DFT results

| Compound | Functional | Remark | Result | lab value |
|---|---|---|---|---|
| TiPdGe/GaN(0001) Schottky contact | r²SCAN with HSE06 band edges | this method failed its lab check | n-type barrier height 1.15 eV; p-type barrier height 2.00 eV | - |
| bcc W(110) deposited on cubic InAs(110) | r²SCAN+rVV10 with HSE06 band edges | this method failed a lab check: a barrier's change between two metals on one substrate | n-type barrier height -0.68 eV; p-type barrier height 0.97 eV | - |
| YRh2 on GaN(10-10) | r²SCAN with HSE06 band edges | this method failed its lab check | n-type barrier height 1.44 eV; p-type barrier height 1.71 eV | - |
| D03 Fe3Si(111) deposited on cubic BaSe(100) | r²SCAN+rVV10 with HSE06 band edges | this method failed a lab check: a barrier's change between two metals on one substrate | n-type barrier height 0.28 eV; p-type barrier height 2.39 eV | - |
| tetragonal Hf5Te4(110) deposited on TiO2(100) [P4_2/mnm] | r²SCAN+rVV10 with HSE06 band edges | this method failed a lab check: a barrier's change between two metals on one substrate | n-type barrier height 0.45 eV; p-type barrier height 2.93 eV | - |
| orthorhombic V3B4(112) deposited on rhombohedral Cs2O(0001) | r²SCAN+rVV10 with HSE06 band edges | this method failed a lab check: a barrier's change between two metals on one substrate | n-type barrier height 1.68 eV; p-type barrier height 0.59 eV | - |
| Ni(111) coating on corundum-type Al2O3(0001) | r²SCAN+rVV10 with HSE06 band edges | - | n-type barrier height 4.96 eV | Ni on Al2O3: Schottky barrier for electrons 3.5 eV (approximate, MOCVD film on GaN, reverse bias -1 V, thermal I-V activation energy) |
| B2O3 on 1L-MoTe2 | r²SCAN with hybrid band edges | a learned potential made the glass; this method failed its lab check | conduction band offset (CBO, barrier for electrons) 3.037 eV; valence band offset (VBO, barrier for holes) 5.974 eV | - |
| Ag(111) coating on CuAlO2(01−12) | r²SCAN+rVV10 with HSE06 band edges | - | n-type barrier height 1.56 eV | - |
| 1L-ZrS3 contacted by Pd(100) | r²SCAN+rVV10 with HSE06 band edges | the sheet didn't stay whole; this method failed a lab check: a barrier's change between two contacts, against spectra | n-type barrier height 0.521 eV; p-type barrier height 1.503 eV | - |
| ScNi2Ga/Cd2SeTe(001) Schottky contact | r²SCAN with HSE06 band edges | this method failed its lab check | n-type barrier height -0.36 eV; p-type barrier height 1.46 eV | - |
| 1L-MoSe2 contacted by PtTe2 | r²SCAN+rVV10 with HSE06 band edges | this method failed a lab check: a barrier's change between two contacts, against spectra | n-type barrier height 0.628 eV; p-type barrier height 1.177 eV | - |